Q: What does PBE+D3(BJ) give for a 2D form of ScSbSe$_{2}$Te (R3m, #160) (3-layer)?
A: The cleavage energy is 0.80 J/m2.